Computed values

With GGA-PBEsol, we obtain for a (100) slab of Zr₂N₂O [I4/mmm, No. 139] (10.0 Å film) an ionization energy of 4.69 eV.
With PET-MAD-S 1.6 (machine-learned potential), we obtain for the Ta_Ga defect in chalcopyrite GaAgS₂ [I4̄2d, No. 122] (1 in 10) a substitution energy of 0.93 eV.
With HSE, we obtain for the La_Ni× defect (site 1 of 3) in AgNi₄La₂P₃ [P4̄m2, No. 115] (30-atom cell, from the pure elements) (remark: doubtful: it includes the strain energy of another functional's geometry) a formation energy of 2.16 eV.
Calculations on CsK2InCl6 [R3] with r²SCAN yield a calculated widest gap near the Fermi level of 4.407 eV and a calculated gap between filled and empty levels of 4.407 eV.
With r2SCAN+rVV10, we obtain for a (010) slab of ordered Ga₀.₂Al₀.₈P₀.₄Sb₀.₆ [Cm, No. 8] (4.2 Å film) an ionization energy of 5.52 eV.
Calculations on Te substituting for As (next to 3 Al and 1 In) in In4Al3As7 [Imm2] (1 in 14) with SOGGA (remark: doubtful) yield a substitution energy of 0.76 eV.
Calculations on Al substituting for Ge (4-fold site) in Ca2Pd4SnGe3 [C222] (1 in 9) with GGA-PBEsol yield a density of states within about 0.4 eV of the Fermi level of 0.465 states/eV per atom.
Calculations on the Si_P× defect in BSiPN₄ [R3, No. 146] (49-atom cell, from the pure elements) with r2SCAN+D4 yield a formation energy of 0.59 eV.